Pd8SnGe (C2/m); optB86b-vdW (remark: doubtful: it includes the strain energy of another functional's geometry); ΔE_mix vs. Cmmm Pd4Sn and Cmmm Pd4Ge: 21.28 meV/atom